Formula  System  Functional  Remark  ΔE$_{seg}$ from a substitutional site in bulk MoSi$_{2}$ (negative = attractive) [eV]
Mo replacing Si at the (114)[1$\bar{1}$0] STGB in C11b MoSi$_{2}$  substituting on the most open Si site, one antisite atom per 0.81 nm²  r2SCAN  not checked against measurements; the antisite atom relaxes over 1 Å off that site  -2.79